Calculated properties

Pd2Cu2InSnBi2 (space group P3m1) by DFT (LDA) => volume 19.9 Å³ per atom
α-germanium nitride, uniaxially strained by -2.25% along [1-100] by PET-OMAD-S (machine-learned potential) => volume 12.3 Å³ per atom
TlGaBi2 (space group P3m1) by PET-OMat-S (machine-learned potential) => lowest optical phonon at the zone centre (negative if imaginary) 18.29 cm⁻¹
BaCaTi2O6 (space group Fm-3m), +2.4% biaxial strain in the (001) plane, other dimensions held by DFT-PBEsol => energy relative to the unstrained cell 16.95 meV/atom, mean in-plane stress, positive in tension 9.212 GPa
Hf3Mn2Ga3 (space group P63/mcm) by DFT-PBE => net magnetic moment 0.55 μB per atom
platinum diselenide, two-dimensional crystal, uniaxial ΔL/L0 = -0.5% along the in-plane direction orthogonal to a shortest lattice vector by DFT-r2SCAN => mean distance to the nearest neighbour 2.509 Å, height between the outermost atoms 2.645 Å, shortest distance from Se to its first shell of neighbours 2.509 Å, longest distance from Se to its first shell of neighbours 2.512 Å, transverse strain in the plane 0.134 %
wurtzite AlN (space group P63mc) by AM05 => theoretical band gap 4.04 eV [expt.: band gap = 6.05 eV (2H, direct)]
K2Te (space group Fm-3m) by DFT (LDA) => mean electron effective mass 0.28 electron masses
2H-tungsten ditelluride (space group P6_3/mmc) by optB86b-vdW => elastic constant C33 46.46 GPa, elastic constant C44 21.10 GPa, Poisson's ratio (Hill average) 0.178
La2I3Br3 (space group P-6) by PET-MAD-S 1.6 (machine-learned potential) (remark: without LO-TO splitting) => highest zone-center phonon frequency 148 cm⁻¹
Mg2O6TiZr (space group P4/mmm) by DFT-r2SCAN (remark: without LO-TO splitting) => highest zone-center phonon frequency 876 cm⁻¹
matlockite-type SrFCl (space group P4/nmm), -2.4% biaxial strain in the (001) plane by DFT-PBEsol => mean electron effective mass 0.54 electron masses